Computed values

According to B2GP-PLYP-D3(BJ)//ωB97X-D3(BJ), the gas-phase dissociative electron attachment e⁻ + Et2S → CH3CHSCH2CH3 + H⁻ (parent molecule: diethyl sulfide) (remark: not checked against measurements) has an E<sub>th</sub> (thermochemical, 0 K) of 3.31 eV. According to HSE06 + Boltzmann transport with a constant relaxation time, ZrBi [Cmcm] (r2SCAN structure, axes a < b < c) (remark: the same calculation in r2SCAN missed its lab check on Hall coefficients for a constant mean free path) has an ordinary low-field Hall coefficient R<sub>H</sub> for B ∥ a at 295 K (negative for electrons) of -4.05 ×10⁻¹⁰ m³/C, an ordinary Hall coefficient R<sub>0</sub> at 295 K in a weak field parallel to b (negative for electron-like carriers) of 5.97 ×10⁻¹⁰ m³/C, an ordinary part of the weak-field Hall coefficient at 295 K for H//c (R<sub>H</sub> < 0 if electron-like) of 1.75 ×10⁻¹⁰ m³/C and a direction-averaged ordinary low-field Hall coefficient R<sub>H</sub> at 295 K (negative for electrons) of 1.23 ×10⁻¹⁰ m³/C. According to hybrid DFT (HSE06), a Ge-site vacancy in zincblende SiGe (an ordered alloy, net spin 2 μB at charge -2 and 1 μB at charge -3) (remark: the same atoms are lower as another defect; the spin is unsure; it has rearranged away from the named sites) has a mass-weighted lattice relaxation ΔQ between the -2 and -3 charge states of 11.61 amu^½ Å and a largest single-atom relaxation between charge states -2 and -3 of 1.75 Å. At the r²SCAN on HSE06 geometries level, Al on Ga's site next to N on O's site in InGaZnO4 [P2/m] (Ga and Zn ordered in rows, charge +2, spin 1/2, on the O site with 2 Ga and 2 Zn at a mean 1.99 Å, about Cs symmetry, nucleus: O with 2 Ga at 1.87 to 2.17 Å and 2 Zn at 1.97 to 2.00 Å, 3.29 Å from the atom with the most spin, mean of 2 alike) shows an eQV_zz/h at the ¹⁷O nucleus of -2.44 MHz and a net spin within the atom's Voronoi cell of 0.015 electrons. At the rev-vdW-DF2 level, the formation of CN* and H* from adsorbed CNH on (010)-oriented ScSi with Sc/Si surface termination (Miller indices for c < a < b) (remark: this method missed its lab check) shows an activation energy from the adsorbed reactant of 1.13 eV. According to transition-state theory on r²SCAN+rVV10, the reaction OctPO3H2 → C8H18O3P* + H* (by O-H scission; OctPO3H2 = octylphosphonic acid) on pristine Cu(111) (1.48 nm² cell, gas at 10 Pa) (remark: this method missed its lab check on sticking probabilities; crowded by its periodic images) has an activation energy for reaction out of the adsorbed state from the Arrhenius equation at 250 °C of 0.46 eV, a log10 of the frequency factor for reaction of the adsorbed molecule in s⁻¹ at 250 °C of 13.4, a base-10 logarithm of the unimolecular rate constant from the adsorbed state in s⁻¹ at 250 °C of 8.9, a common logarithm of the rate coefficient for the reverse process (per second) at 250 °C of 4.2 and a lg of the reactive collision probability at the surface at 250 °C of 0.0. According to r²SCAN+rVV10, Sr-doped tetragonal (P42/nmc) ZrO<sub>2</sub> with Sr on 3.12% of cation sites and compensating vacancies on 1.56% of O sites (clamped to the polar phase's (001) plane at +1% biaxial strain, in its own lowest orientation, one quasi-random Zr31SrO63 cell) (remark: the tetragonal cell is distorted, and is tetragonal only on average) has a mean Bader charge on Sr atoms of 1.60 e, a mean Bader charge on Zr atoms of 2.69 e and a mean Bader charge on O atoms of -1.35 e. At the r²SCAN+rVV10 level, C2H5SH adsorbed on the clean Cu<sub>2</sub>O(111) surface (coverage 0.81 per nm², intact) (remark: not checked against measurements; distant slab atoms move, so it may depend on the cell's size; the surface is metastable, as it has a lower form) shows an electronic adsorption energy ΔE<sub>ads</sub>, exothermic negative of -1.65 eV. According to PBEsol on HSE06 geometries, a P atom occupying an O lattice site in β-Ga<sub>2</sub>O<sub>3</sub> (charge +2, spin 1/2, on the O site with 3 Ga at a mean 1.91 Å, about C1 symmetry, nucleus: O with 1 P at 1.64 Å and 2 Ga at 1.95 to 2.23 Å, 1.64 Å from the atom with the most spin) (remark: this charge is never the stable one) has a ¹⁷O isotropic hyperfine coupling constant of -5.72 MHz, an anisotropic ¹⁷O hyperfine coupling constant b (A∥ = a + 2b) of -16.0 MHz, an eQV_zz/h at the ¹⁷O nucleus of -5.33 MHz and a net spin within the atom's Voronoi cell of 0.094 electrons. According to CCSD(T)//ωB97X-D3(BJ), the gas-phase dissociative ionization e⁻ + ScMe3 → ScMe2⁺ + CH3 + 2 e⁻ (remark: not checked against measurements) has an E<sub>th</sub> (thermochemical, 0 K) of 9.11 eV. At the PBE0-D3(BJ) level, the gas-phase reaction AlMe2(NEt2) → AlMe2(NHEt) + C2H4 (remark: not checked against measurements) shows a ΔH‡ (298 K), one step of 280.2 kJ mol⁻¹ and a one-step activation entropy at 298 K and 1 bar of 3 J/(mol K). According to r²SCAN+rVV10, AlEt3 adsorbed on α-cristobalite SiO2(101) with 2.4 OSiMe3 and 2.4 OH per nm² (coverage 0.61 per nm², intact) (remark: not checked against measurements; distant slab atoms move, so it may depend on the cell's size; one of several forms of this termination; counts from the monomer, though the vapour can be largely dimers) has an electronic adsorption energy ΔE<sub>ads</sub>, exothermic negative of -1.06 eV. At the PBEsol on r²SCAN+rVV10 geometries level, a zero-bias junction of w-AlN(0001) with C-terminated TiC(111) on both sides (8 cation planes thick, rock-salt TiC strained to fit the film, abrupt single-domain model) (remark: not checked against measurements) shows an internal electric field along the film normal (positive along the polarization) of 13.8 MV/cm. At the DFT (LDA) level, tetragonal (P42/nmc) ZrO2 with Ba on 3.12% of the cation sites and compensating vacancies on 1.56% of the O sites (clamped to the polar phase's (111) plane at +3% biaxial strain, in its own lowest orientation, one quasi-random Zr31BaO63 cell) (remark: not checked against measurements; the tetragonal cell is distorted, and is tetragonal only on average) shows a pseudocubic lattice parameter, shortest axis of 5.125 Å, an intermediate edge length of the pseudocubic cell of 5.132 Å and a longest pseudocubic lattice parameter of 5.183 Å. At the PBEsol on rescaled r²SCAN geometries level, a free-standing [0001] nanowire (d = 1.24 nm) of Os [#194] (37 atoms per repeat, 300 K, current along the wire) (remark: not checked against measurements; functionals differ widely on its moments; the k-mesh may miscount a channel) shows a ballistic conductance G<sub>b</sub> of 14.0 G₀, a Sharvin conductance per unit cross section G<sub>Sh</sub>/A of 0.910 ×10¹⁵ S/m², a (G<sub>bal</sub>/A)/(G<sub>bal</sub>/A)_bulk of 0.630, a conductivity normalised by its bulk value at the same constant τ of 0.199 and a ratio of majority-spin to total ballistic conductance of 49 %. At the r²SCAN+rVV10 level, an unsupported (0001) nanosheet of 5 cation layers taken from the wurtzite polymorph of GaN (P6_3mc) (bare) (remark: not checked against measurements; unsure, as the film's gap is nearly or fully closed in r2SCAN+rVV10; it may have no barrier to the lower form; only metastable) shows a difference in vacuum energy level, positively poled face minus negatively poled face of -2.46 eV. At the ωB97M-V//ωB97X-D3(BJ) level, the SiCl<sub>2</sub>I + F⁺ + 2e⁻ channel in the electron ionization of gas-phase SiFCl<sub>2</sub>I (remark: not checked against measurements) shows an E<sub>th</sub> (thermochemical, 0 K) of 23.90 eV. According to RPBE//rev-vdW-DF2, dissociation of adsorbed CoH(PF<sub>3</sub>)<sub>3</sub> into Co(PF<sub>3</sub>)<sub>3</sub>* and H* on Si-terminated CoSi<sub>2</sub>(111) (remark: this method puts whole depositions too far uphill) has a reaction energy relative to isolated adsorbed species, without coadsorbate interactions of -0.19 eV. According to r²SCAN+rVV10, C [#194] (graphitic structure, in tension along [2-1-10], other stresses relaxed) has a lateral strain in the [0001] direction at 15% elongation of -0.1 %, a lateral strain in the [0001] direction at 17.5% elongation of -0.4 %, a lateral strain in the [0001] direction at 18.8% elongation of -0.7 %, a lateral strain in the [0001] direction at 19.4% elongation of -1.0 %, a lateral strain in the [0001] direction at 20% elongation of -0.6 % and a lateral strain in the [0001] direction at 22.5% elongation of -0.9 %. According to transition-state theory on r²SCAN+rVV10, H2 adsorbed on amorphous HfO<sub>2</sub> substrate (OH coverage 6.7 nm⁻²) bearing the MoF<sub>5</sub>* and F* fragments of MoF<sub>6</sub> in a relaxed configuration where Mo has pulled one O off the surface (1.19 nm² cell) (remark: not checked against measurements; one patch of a glass that a learned potential made; the precursor's own reaction is doubtful) has a lg(k<sub>des</sub>/s⁻¹), molecular desorption, T = 350 °C of 13.1 and a lg(k<sub>des</sub>/s⁻¹), molecular desorption, T = 450 °C of 13.0. According to ωB97X-D3(BJ), gaseous B(SH)⁻ (doublet, anion of: (sulfanyl)boron) has an energy of zero-point vibrations of 0.220 eV. At the hybrid DFT (HSE06) level, a Pd atom occupying a Si lattice site in 4H-SiC [#186] (in its lowest form at each charge) (remark: not checked against measurements) shows a ΔE<sub>f</sub> (q = -1, E<sub>F</sub> = E<sub>VBM</sub>) at a hydrostatic volume change ΔV/V<sub>0</sub> = -1.5% of 161 meV, a ΔE<sub>f</sub> (q = -1, E<sub>F</sub> = E<sub>VBM</sub>) at a hydrostatic volume change ΔV/V<sub>0</sub> = +1.5% of -157 meV, a formation energy at -2% (001) biaxial strain relative to the unstrained crystal, charge state -1, Fermi level at the valence band maximum of 283 meV, a formation energy at +2% (001) biaxial strain relative to the unstrained crystal, charge state -1, Fermi level at the valence band maximum of -470 meV, a ΔE<sub>form</sub> (-1% strain, uniaxial stress ∥ [100], q = -1, E<sub>F</sub> at VBM, most stable orientation) of 3 meV and a ΔE<sub>form</sub> (+1% strain, uniaxial stress ∥ [100], q = -1, E<sub>F</sub> at VBM, most stable orientation) of -113 meV. According to HSE06//r²SCAN+rVV10, initially bare wurtzite ZnO(10-10) with 4.5 × 10¹⁴ O cm⁻² each replaced by 2 F (1.34 nm² cell) has an E<sub>VBM</sub> − E<sub>vac</sub> of the slab of -8.10 eV and a conduction band minimum of the slab relative to vacuum of -5.45 eV. At the scalar-relativistic Hartree-Fock level, an isolated pair of neutral Ne and Xe atoms (lowest electronic state found, spin-unrestricted) (remark: unlike r2SCAN's) shows an excess of α over β electrons at an interatomic distance of 0.6 Å of 2. According to r²SCAN+rVV10, a Ru atom (in C8H8O2Ru; bonded to 6 C, and to N of the surface) of the adsorbed product of the step Ru(chd)(CO)3 → Ru(chd)(CO)2* + CO (chd = 1,3-cyclohexadiene) on (0001)-oriented β-Si<sub>3</sub>N<sub>4</sub> with surface concentrations of 6.0 × 10¹⁴ NH<sub>2</sub>/cm² and 6.0 × 10¹⁴ NH/cm² (coverage 0.67 per nm²) (remark: the product may have lower forms) has a distance from Ru to its nearest bonded C neighbour of 1.87 Å, a longest Ru–C bond length of 2.23 Å, a Ru–N(surf) bond length of 2.24 Å and a z − z(top heavy atom of the adsorbate-free surface) of 2.2 Å. At the RPBE on r²SCAN geometries level, Mn diffusion by exchange with a vacancy in N1 Zr1 [#225] (on N's site, paired with a vacancy of N) (remark: the same calculation in r2SCAN missed its lab check) shows a Q at fixed vacancy concentration of 2.17 eV. According to DLPNO-CCSD(T)/CBS//B3LYP-D4 plus ωB97M-V/SMD solvation, HF<sub>2</sub>⁻-induced Si–H bond rupture in SiH(SiH<sub>3</sub>)<sub>2</sub>-H (a molecular model of silicon) in aqueous media (2 further explicit waters, etchant at 1 mol/L, associative path) (remark: this method missed its lab check; the change with temperature is unreliable) has a log10 of the Eyring rate constant per bond (s⁻¹) at 80 °C and 1 M etchant of -1.5. According to ωB97X-D3(BJ), gaseous Al(NEtMe)3 (name: tris(ethylmethylamido)aluminium) has a Hirshfeld charge of the aluminum atom of 0.57 e and a Hirshfeld charge on each ethylmethylamido ligand of -0.19 e. According to LAK, ZrMo<sub>2</sub> Laves phase (remark: not checked against measurements) has a ρ₀λ figure of merit in the constant-mean-free-path approximation of 12.3 ×10⁻¹⁶ Ω m². At the PBEsol (partly with r²SCAN force constants) + T-matrix and Boltzmann transport level, an Y atom occupying a Mg lattice site in rocksalt MgO (charge +1, no free-carrier scattering, 1e20 defects/cm³) (remark: the same calculation in r2SCAN missed its lab check on dopants that give free carriers; the defect's scattering is probably a little low) shows a lattice thermal conductivity (T = 300 K, boundary mean free path Λ<sub>b</sub> = 20 nm) of 16.2 W/(m K), a lattice thermal conductivity (T = 300 K, boundary mean free path Λ<sub>b</sub> = 100 nm) of 24.4 W/(m K) and a lattice thermal conductivity (T = 300 K, boundary mean free path Λ<sub>b</sub> = 1000 nm) of 32.0 W/(m K). At the DLPNO-CCSD(T)/CBS//B3LYP-D4 plus ωB97M-V/SMD solvation level, the aqueous reaction HF + H14N6Si4 (SMILES N[Si]1(N)N[SiH2]N[SiH2]N[SiH2]N1) → SiF(NH2)2(NHSiH2NHSiH2NHSiH2NH2) (undissociated molecules at 1 mol/L in pure water, no explicit solvent) (remark: checked against only a few measurements; the continuum hydrates HF too weakly) shows a Gibbs free energy change for the reaction at 25 °C of -51.5 kJ mol⁻¹. At the RPBE//rev-vdW-DF2 level, MoO<sub>2</sub>Br<sub>2</sub> on O/Mo(110) at an O precoverage of 6.2 atoms/nm² (1.12 nm² cell) (remark: the same calculation in rev-vdW-DF2 missed its lab check on clean surfaces; the layer rearranges into a higher form than its reference, and a lower one may exist; it may split as it lands) shows an adsorbate binding energy (negative = attractive) of -1.85 eV and a weakening of adsorption relative to the clean surface (positive if weaker) of 1.45 eV.